Simulation summary

[GGA-PBE] NiPtPdAu [Cm] (remark: doubtful): energy of mixing from Pt2PdAu and Ni2PdAu in the Pmm2 structure = -22.69 meV/atom